Calculated properties

When HfTaSi (P-62m) (at the lattice parameters of HfMoSi) is calculated with WC, the D(E) averaged from about 0.2 eV below to about 0.2 eV above EF is 0.880 states/eV per atom.

When KFeTa2O6 (Fm-3m) is calculated with PBEsol (remark: not the ground state; without LO-TO splitting), the highest Γ-point phonon frequency is 934 cm^-1.